Calculated properties

Na2CaSiO4 (space group I-42m) by BLYP (remark: doubtful: it includes the strain energy of another functional's geometry) -> formation enthalpy -2.5 eV per atom